First-principles data

Crystal; Space group; Case; Method; Remark; E_f [eV]
InScZnO4; R3m; neutral In-on-Zn antisite, 49-atom cell, from the pure elements; DFT (LDA); doubtful: it includes the strain energy of another functional's geometry; 0.47